Simulation summary

Compound & Symmetry & Case & Method & Remark & Result \\
\hline
RuCp adsorbed on Ru(10-11) & - & - & rev-vdW-DF2 & this method missed its lab check & formation energy, ΔE$_{form}$, using solid Ru, CH$_4$ gas and H$_2$ gas as references 4.30 eV \\
Ta(HF)(NH)F adsorbed on N-terminated ε-TaN(10-11) & - & - & optB88-vdW//rev-vdW-DF2 & the same calculation in rev-vdW-DF2 missed its lab check & formation energy taking Ta(s), HF(g), NH$_3$(g) and H$_2$(g) as the reference states -3.96 eV \\
F occupying the oxygen site in amorphous 4:2:3 In-Ga-Zn oxide & - & at an O site originally bonded to Zn at 1.92 Å, Zn at 1.99 Å, Zn at 2.00 Å, In at 2.17 Å, Fermi level at the conduction band minimum, against ½F2 and ½O2 & HISS & a learned potential made the glass; not checked against measurements; one site in one model; includes a lasting rearrangement of the glass & ΔE$_f$ (charge -1) 0.12 eV \\
SiBrCl$_2$* on Si-terminated TiSi(210) (cell axes b < c < a) & - & - & optB88-vdW//rev-vdW-DF2 & the same calculation in rev-vdW-DF2 missed its lab check & formation energy ΔE$_f$ with respect to gaseous HCl, SiH$_4$, HBr and H$_2$ -4.19 eV \\
nitrogen incorporated in place of oxygen in the amorphous In$_2$O$_3$ network & - & at an O site originally bonded to In at 2.12 Å, In at 2.12 Å, In at 2.18 Å, In at 2.25 Å, Fermi level at the conduction band minimum, against ½N2 and ½O2 & HSE06 (relaxed in HSE06) & a learned potential made the glass; not checked against measurements, and a related check on crystals missed; one site in one model & ΔE$_f$ (charge +1) 5.35 eV; ΔE$_f$ (charge 0) 5.09 eV; ΔE$_f$ (charge -1) 4.00 eV \\
Ti(CH$_3$)$_2$Cl$_2$(ads) on Al$_3$Ti(110) with Al termination & - & - & optB88-vdW//rev-vdW-DF2 & the same calculation in rev-vdW-DF2 missed its lab check & formation energy taking Ti(s), CH$_4$(g), HCl(g) and H$_2$(g) as the reference states -3.36 eV \\
O vacancy near the interface of amorphous Al$_2$O$_3$ on cubic bixbyite In$_2$O$_3$(001) & - & 2.4 Å into the bixbyite In2O3 from interface 1, at a site bonded to 4 In, Fermi level at the VBM of bixbyite In2O3, against O2 molecules & HSE06 hybrid DFT & one site in one model; not checked against measurements & ΔE$_f$, charge state +2 -1.59 eV; ΔE$_f$, charge state +1 1.27 eV; ΔE$_f$, charge state 0 3.95 eV \\
W(110) with adsorbed AlHF & - & - & rev-vdW-DF2 & this method missed its lab check & formation energy relative to Al(s) and HF(g) -3.16 eV \\
CH$_3$CH$_2$CH$_2$C* on Si-terminated HfSi(210) (cell axes b < c < a) & - & - & r²SCAN+rVV10//rev-vdW-DF2 & the same calculation in rev-vdW-DF2 missed its lab check & formation energy ΔE$_f$ with respect to gaseous CH$_4$ and H$_2$ 3.05 eV \\
tantalum disilicide (TaSi$_2$) & P6$_2$22 & neutral V$_\text{Ta}$ defect & optB86b-vdW on r²SCAN geometries & not checked against measurements & defect formation energy with the Ta chemical potential set to bulk Ta 3.09 eV \\
Al(Me-amd)Cl adsorbed on Al/Ni-terminated NiAl(110) & - & Me-amd: N,N'-dimethylacetamidinate & optB88-vdW//rev-vdW-DF2 & the same calculation in rev-vdW-DF2 missed its lab check & formation energy (reference states: Al(s), CH$_4$(g), NH$_3$(g), HCl(g), H$_2$(g)) 0.36 eV \\
interstitial F in a-InGaZnO$_4$ at a reduced density of 5.24 g/cm³ & - & at a site where it rests at charge -1 as a fluoride ion, with F bonded to Zn at 1.96 Å, Zn at 1.98 Å, Fermi level at the conduction band minimum, against ½F2 & HISS & a learned potential made the glass; not checked against measurements; one site in one model & ΔE$_f$ (charge -1) -4.19 eV \\